Calculated properties

Calculations on anatase HfO2 with r2SCAN yield an electron mass (in the ab plane) of 0.48 m_e and an electron mass (along c) of 2.0 m_e.